| formula | symmetry | method | result |
|---|---|---|---|
| CoYB | P4/nmm, no. 129 | r²SCAN+rVV10 | B_0 98 GPa |
| PdCaP | Pmc2_1, no. 26 | r²SCAN | imaginary part of the interband dielectric function at 0.5 eV 0.68; imaginary part of the interband dielectric function at 0.75 eV 2.4; imaginary part of the interband dielectric function at 1 eV 9.3; imaginary part of the interband dielectric function at 1.25 eV 26; imaginary part of the interband dielectric function at 1.5 eV 22; imaginary part of the interband dielectric function at 2 eV 14 |